Calculated properties

Eu2AlS3Br (P2_1, #4) | r²SCAN+rVV10 | energy of formation -1.94 eV/atom
Tl3TcO5 (Pmma, #51) | DFT-r2SCAN | density 7.59 g/cm³ | energy above competing phases 19 meV/atom | cohesive energy 4.14 eV/atom
MnV(BO3)2 (R-3, #148) | r²SCAN+U | volume 9.3 Å³/atom
LaMnO3 (P2_1/c, #14) | r²SCAN+U | computed least direct gap 0.23 eV
EuRu2P2 (I4/mmm) | DFT-r2SCAN | largest atomic moment 6.79 μB | magnetisation 0.92 T | size of the spin polarisation at Fermi level 34 % | lead of parallel spins over the best other order 9 meV per magnetic atom
Pb2(BO3)Br (P321) | DFT-HSE06 | net moment 0.00 μB/atom
Rb2PdBi2 (Cmcm, #63) | DFT-HSE06 | computed least direct gap 1.06 eV
MnCr2O6 (Pnnm, #58) | DFT-r2SCAN | density 5.04 g/cm³ | energy above competing phases 9 meV/atom | cohesive energy 5.14 eV/atom | states at Fermi level 0.10 per eV per atom